{"formula": "low-density a-InGaZnO4 (ρ = 5.24 g/cm³)", "case": "Zn atom (neighbours O at 1.86, 1.96 and 1.98 Å; nearest metal Zn at 2.87 Å; 2.13 Å from the defect) at an O vacancy (charge +1; the missing O was bonded to 1 In, 1 Ga and 1 Zn; nearest metals In at 1.8 Å, Zn at 2.1 Å, Ga at 2.8 Å, In at 3.0 Å and Ga at 3.3 Å)", "xc": "HSE06 on r2SCAN geometries", "remark": "a learned potential made the glass; this form is never the stable one in HSE06", "s-projected atomic spin population (PAW sphere) [electrons]": 0.002, "p component of the local spin magnetization in the PAW sphere [electrons]": 0.005, "d-orbital spin population in the atom's PAW sphere [electrons]": 0.005}
{"formula": "amorphous InGaZnO_x (In/Ga/Zn molar ratio 1/1/2)", "case": "Zn atom (neighbours O at 1.95, 1.96, 2.00 and 2.14 Å; H at 1.67 Å; nearest metal Zn at 2.82 Å; 1.67 Å from the defect) at interstitial H (charge 0; as H on metal; nearest metals Zn at 1.7 Å, In at 2.2 Å, Zn at 2.4 Å, Zn at 2.6 Å and Zn at 3.2 Å)", "xc": "HSE06 on r2SCAN geometries", "remark": "a learned potential made the glass; the structure isn't a minimum in HSE06; this form is never the stable one in HSE06", "s-projected atomic spin population (PAW sphere) [electrons]": -0.010, "p component of the local spin magnetization in the PAW sphere [electrons]": 0.005, "d-orbital spin population in the atom's PAW sphere [electrons]": 0.091}
{"formula": "amorphous Ga2O3", "case": "Ga atom (neighbours O at 1.87, 1.89, 1.92, 1.97 and 1.99 Å; nearest metal Ga at 2.90 Å; 4.7 Å from the defect) at an O vacancy (charge +1; the missing O was bonded to 3 Ga; nearest metals Ga at 1.7 Å, Ga at 2.1 Å, Ga at 2.4 Å, Ga at 3.2 Å and Ga at 3.4 Å)", "xc": "LAK on r2SCAN geometries", "remark": "a learned potential made the glass; this form is never the stable one in HSE06", "s-projected atomic spin population (PAW sphere) [electrons]": 0.007, "p component of the local spin magnetization in the PAW sphere [electrons]": 0.006, "d-orbital spin population in the atom's PAW sphere [electrons]": 0.001}
{"formula": "amorphous In-Ga oxide (In:Ga = 1:5)", "case": "Ga atom (neighbours O at 1.80, 1.85 and 1.87 Å; nearest metal Ga at 2.90 Å; 1.66 Å from the defect) at an O vacancy (charge +1; the missing O was bonded to 3 Ga; nearest metals Ga at 1.7 Å, Ga at 1.9 Å, Ga at 2.2 Å, Ga at 3.4 Å and Ga at 3.5 Å)", "xc": "HSE06 on r2SCAN geometries", "remark": "a learned potential made the glass; this form is never the stable one in HSE06", "s-projected atomic spin population (PAW sphere) [electrons]": 0.051, "p component of the local spin magnetization in the PAW sphere [electrons]": 0.073, "d-orbital spin population in the atom's PAW sphere [electrons]": 0.016}
{"formula": "amorphous InGaZnO_x (In/Ga/Zn molar ratio 2/1/1)", "case": "Zn atom (neighbours O at 1.90, 1.98 and 1.99 Å; H at 1.80 Å; nearest metal Zn at 2.70 Å; 1.8 Å from the defect) at an O vacancy holding one H (charge 0; as H on metal; the missing O was bonded to 1 In, 1 Ga and 1 Zn; nearest metals Zn at 2.0 Å, Ga at 2.2 Å, In at 2.2 Å, Ga at 3.0 Å and Zn at 3.5 Å)", "xc": "DFT (r2SCAN)", "remark": "a learned potential made the glass; the structure isn't a minimum in HSE06; it may ionize in a larger cell; this form is never the stable one in HSE06", "s-projected atomic spin population (PAW sphere) [electrons]": 0.007, "p component of the local spin magnetization in the PAW sphere [electrons]": 0.014, "d-orbital spin population in the atom's PAW sphere [electrons]": 0.005}
{"formula": "amorphous InGaZnO_x (In/Ga/Zn molar ratio 1/3/2)", "case": "Zn atom (neighbours O at 1.94, 1.98, 2.09 and 2.44 Å; nearest metal In at 2.95 Å; 2.01 Å from the defect) at an O vacancy (charge +1; the missing O was bonded to 1 In, 1 Ga and 1 Zn; nearest metals Ga at 1.7 Å, Zn at 2.0 Å, In at 2.5 Å, Ga at 3.1 Å and In at 3.4 Å)", "xc": "LAK on r2SCAN geometries", "remark": "a learned potential made the glass; this form is never the stable one in HSE06", "s-projected atomic spin population (PAW sphere) [electrons]": 0.023, "p component of the local spin magnetization in the PAW sphere [electrons]": 0.036, "d-orbital spin population in the atom's PAW sphere [electrons]": 0.013}
{"formula": "In-Zn-O in the amorphous phase (In:Zn at. ratio 1:3)", "case": "O atom (neighbours Zn at 1.96 Å (which has 3 O), Zn at 1.98 Å (4 O), Zn at 2.05 Å (4 O), Zn at 2.18 Å (4 O); 2.46 Å from the defect) at an O vacancy (charge +1; the missing O was bonded to 4 Zn; nearest metals Zn at 1.9 Å, Zn at 2.1 Å, Zn at 2.3 Å, Zn at 2.4 Å and Zn at 3.4 Å)", "xc": "DFT (r2SCAN)", "remark": "a learned potential made the glass; the structure isn't a minimum in HSE06; it may ionize in a larger cell; this form is never the stable one in HSE06", "s-projected atomic spin population (PAW sphere) [electrons]": 0.008, "p component of the local spin magnetization in the PAW sphere [electrons]": 0.037}
{"formula": "In-Zn-O in the amorphous phase (In:Zn at. ratio 5:1)", "case": "In atom (neighbours O at 2.04, 2.10, 2.17, 2.25, 2.25 and 2.34 Å; nearest metal Zn at 2.98 Å; 3.95 Å from the defect) at an O vacancy holding two H (charge +1; as two H on metals; the missing O was bonded to 4 In and 1 Zn; nearest metals Zn at 1.9 Å, In at 2.4 Å, In at 2.6 Å, In at 2.8 Å and In at 2.8 Å)", "xc": "DFT (r2SCAN)", "remark": "a learned potential made the glass; the structure isn't a minimum in HSE06; this form is never the stable one in HSE06", "s-projected atomic spin population (PAW sphere) [electrons]": -0.001, "p component of the local spin magnetization in the PAW sphere [electrons]": -0.001, "d-orbital spin population in the atom's PAW sphere [electrons]": 0.000}
{"formula": "amorphous InGaZnO_x (In/Ga/Zn molar ratio 1/3/6)", "case": "Zn atom (neighbours O at 1.97, 1.97, 1.99 and 2.08 Å; nearest metal Zn at 3.09 Å; 4.59 Å from the defect) at an O vacancy (charge +1; the missing O was bonded to 2 Ga and 2 Zn; nearest metals Ga at 1.9 Å, Zn at 2.4 Å, Zn at 2.4 Å, Ga at 2.7 Å and Ga at 3.5 Å)", "xc": "LAK on r2SCAN geometries", "remark": "a learned potential made the glass; this form is never the stable one in HSE06", "s-projected atomic spin population (PAW sphere) [electrons]": 0.001, "p component of the local spin magnetization in the PAW sphere [electrons]": 0.001, "d-orbital spin population in the atom's PAW sphere [electrons]": 0.002}
{"formula": "amorphous InGaZnO_x (In/Ga/Zn molar ratio 2/1/2)", "case": "O atom (neighbours Zn at 1.90 Å (which has 3 O), In at 2.07 Å (5 O), In at 2.07 Å (4 O); 3.07 Å from the defect) at an O vacancy (charge +1; the missing O was bonded to 1 In and 3 Zn; nearest metals Zn at 1.6 Å, Zn at 1.9 Å, In at 2.5 Å, Zn at 3.2 Å and Zn at 3.5 Å)", "xc": "DFT (r2SCAN)", "remark": "a learned potential made the glass; this form is never the stable one in HSE06", "s-projected atomic spin population (PAW sphere) [electrons]": 0.003, "p component of the local spin magnetization in the PAW sphere [electrons]": 0.032}
{"formula": "Ga-Zn-O in the amorphous phase (Ga:Zn at. ratio 5:1)", "case": "Ga atom (neighbours O at 1.92, 1.94, 1.96, 2.01 and 2.02 Å; nearest metal Ga at 3.00 Å; 3.81 Å from the defect) at an O vacancy (charge +1; the missing O was bonded to 2 Ga and 1 Zn; nearest metals Ga at 1.6 Å, Ga at 1.7 Å, Zn at 2.2 Å, Ga at 2.9 Å and Ga at 3.2 Å)", "xc": "LAK on r2SCAN geometries", "remark": "a learned potential made the glass; this form is never the stable one in HSE06", "s-projected atomic spin population (PAW sphere) [electrons]": 0.003, "p component of the local spin magnetization in the PAW sphere [electrons]": 0.002, "d-orbital spin population in the atom's PAW sphere [electrons]": 0.001}
{"formula": "Ga-Zn-O in the amorphous phase (Ga:Zn at. ratio 1:1)", "case": "Ga atom (neighbours O at 1.84, 1.85, 1.89 and 1.89 Å; nearest metal Zn at 2.76 Å; 3.62 Å from the defect) at interstitial H (charge 0; as H on metal; nearest metals Zn at 1.8 Å, Zn at 1.9 Å, Zn at 3.0 Å, Ga at 3.2 Å and Zn at 3.3 Å)", "xc": "LAK on r2SCAN geometries", "remark": "a learned potential made the glass; the structure isn't a minimum in HSE06; this form is never the stable one in HSE06", "s-projected atomic spin population (PAW sphere) [electrons]": -0.001, "p component of the local spin magnetization in the PAW sphere [electrons]": -0.002, "d-orbital spin population in the atom's PAW sphere [electrons]": 0.002}
{"formula": "Ga-Zn-O in the amorphous phase (Ga:Zn at. ratio 2:1)", "case": "Ga atom (neighbours O at 1.82, 1.88 and 1.94 Å; nearest metal Ga at 2.98 Å; 1.71 Å from the defect) with the most spin in its sphere at an O vacancy holding one H (charge 0; as H on metal; the missing O was bonded to 3 Ga; nearest metals Ga at 1.7 Å, Ga at 1.7 Å, Ga at 2.0 Å, Ga at 3.3 Å and Zn at 3.4 Å)", "xc": "LAK on r2SCAN geometries", "remark": "a learned potential made the glass; this form is never the stable one in HSE06", "s-projected atomic spin population (PAW sphere) [electrons]": 0.161, "p component of the local spin magnetization in the PAW sphere [electrons]": 0.120, "d-orbital spin population in the atom's PAW sphere [electrons]": 0.000}
{"formula": "amorphous InGaZnO_x (In/Ga/Zn molar ratio 1/2/1)", "case": "O atom (neighbours Ga at 1.80 Å (which has 3 O), In at 2.15 Å (5 O), In at 2.25 Å (6 O); 2.72 Å from the defect) at an O vacancy holding one H (charge 0; as H on metal; the missing O was bonded to 1 In, 1 Ga and 1 Zn; nearest metals In at 2.0 Å, Zn at 2.1 Å, Ga at 2.5 Å, Ga at 3.2 Å and Zn at 3.5 Å)", "xc": "LAK on r2SCAN geometries", "remark": "a learned potential made the glass; this form is never the stable one in HSE06", "s-projected atomic spin population (PAW sphere) [electrons]": 0.006, "p component of the local spin magnetization in the PAW sphere [electrons]": 0.081}
{"formula": "amorphous In-Ga-Zn oxide (In:Ga:Zn = 5:1:6)", "case": "Zn atom (neighbours O at 1.90, 2.01, 2.02 and 2.05 Å; H at 1.71 Å; nearest metal Zn at 2.88 Å; 1.71 Å from the defect) at an O vacancy holding two H (charge +1; as two H on metals; the missing O was bonded to 2 In and 1 Ga; nearest metals Ga at 1.7 Å, In at 2.1 Å, Zn at 3.1 Å, In at 3.3 Å and Zn at 3.3 Å)", "xc": "HSE06 on r2SCAN geometries", "remark": "a learned potential made the glass; the structure isn't a minimum in HSE06; this form is never the stable one in HSE06", "s-projected atomic spin population (PAW sphere) [electrons]": -0.013, "p component of the local spin magnetization in the PAW sphere [electrons]": 0.009, "d-orbital spin population in the atom's PAW sphere [electrons]": 0.083}
{"formula": "amorphous In-Ga-Zn oxide (In:Ga:Zn = 10:1:1)", "case": "In atom (neighbours O at 2.08, 2.15, 2.16 and 2.18 Å; nearest metal In at 2.99 Å; 2.9 Å from the defect) with the most spin in its sphere at an O vacancy holding one H (charge 0; as H on metal; the missing O was bonded to 4 In; nearest metals In at 1.9 Å, In at 2.3 Å, Zn at 2.6 Å, In at 2.8 Å and In at 2.9 Å)", "xc": "HSE06 on r2SCAN geometries", "remark": "a learned potential made the glass; it may ionize in a larger cell; this form is never the stable one in HSE06", "s-projected atomic spin population (PAW sphere) [electrons]": 0.105, "p component of the local spin magnetization in the PAW sphere [electrons]": 0.076, "d-orbital spin population in the atom's PAW sphere [electrons]": 0.011}
{"formula": "amorphous In-Ga-Zn oxide (In:Ga:Zn = 3:1:2)", "case": "In atom (neighbours O at 2.06, 2.10, 2.13 and 2.19 Å; nearest metal Ga at 2.78 Å; 1.98 Å from the defect) at an O vacancy (charge +1; the missing O was bonded to 1 In, 1 Ga and 2 Zn; nearest metals Ga at 1.8 Å, In at 2.0 Å, Zn at 2.6 Å, Zn at 2.8 Å and Zn at 2.9 Å)", "xc": "LAK on r2SCAN geometries", "remark": "a learned potential made the glass; the structure isn't a minimum in HSE06; this form is never the stable one in HSE06", "s-projected atomic spin population (PAW sphere) [electrons]": 0.028, "p component of the local spin magnetization in the PAW sphere [electrons]": 0.047, "d-orbital spin population in the atom's PAW sphere [electrons]": 0.020}
{"formula": "Ga-Zn-O in the amorphous phase (Ga:Zn at. ratio 1:5)", "case": "Zn atom (neighbours O at 1.88, 1.98 and 2.04 Å; H at 1.60 Å; nearest metal Zn at 2.79 Å; 1.6 Å from the defect) at an O vacancy holding one H (charge 0; as H on metal; the missing O was bonded to 4 Zn; nearest metals Zn at 1.7 Å, Zn at 2.1 Å, Zn at 2.2 Å, Zn at 2.7 Å and Ga at 3.2 Å)", "xc": "DFT (r2SCAN)", "remark": "a learned potential made the glass; it may ionize in a larger cell; this form is never the stable one in HSE06", "s-projected atomic spin population (PAW sphere) [electrons]": 0.014, "p component of the local spin magnetization in the PAW sphere [electrons]": 0.016, "d-orbital spin population in the atom's PAW sphere [electrons]": 0.002}
{"formula": "In-Zn-O in the amorphous phase (In:Zn at. ratio 1:5)", "case": "O atom (neighbours Zn at 1.99 Å (which has 3 O), Zn at 2.03 Å (4 O), Zn at 2.06 Å (4 O), In at 2.24 Å (6 O); 2.49 Å from the defect) with the most spin in its sphere at interstitial H (charge 0; as H on metal; nearest metals Zn at 1.7 Å, Zn at 1.7 Å, In at 2.8 Å, Zn at 3.0 Å and In at 3.0 Å)", "xc": "HSE06 on r2SCAN geometries", "remark": "a learned potential made the glass; the structure isn't a minimum in HSE06; this form is never the stable one in HSE06", "s-projected atomic spin population (PAW sphere) [electrons]": 0.004, "p component of the local spin magnetization in the PAW sphere [electrons]": 0.270}
{"formula": "In-Zn-O in the amorphous phase (In:Zn at. ratio 1:2)", "case": "In atom (neighbours O at 2.11, 2.15, 2.16 and 2.17 Å; nearest metal Zn at 3.00 Å; 1.97 Å from the defect) with the most spin in its sphere at an O vacancy (charge +1; the missing O was bonded to 2 In and 2 Zn; nearest metals In at 2.0 Å, Zn at 2.3 Å, Zn at 2.5 Å, In at 2.7 Å and Zn at 3.2 Å)", "xc": "LAK on r2SCAN geometries", "remark": "a learned potential made the glass; it may ionize in a larger cell; this form is never the stable one in HSE06", "s-projected atomic spin population (PAW sphere) [electrons]": 0.066, "p component of the local spin magnetization in the PAW sphere [electrons]": 0.066, "d-orbital spin population in the atom's PAW sphere [electrons]": 0.011}